initially bare anatase TiO2(101), after adsorbing 3.4 HCl per nm², 1.16 nm² cell by r²SCAN+rVV10 (remark: from a provisional projection) → average Cl–Ti ICOHP of added Cl bonded to 1 Ti -4.24 eV, mean ICOBI per Cl–Ti bond, added Cl with 1 Ti neighbours 0.87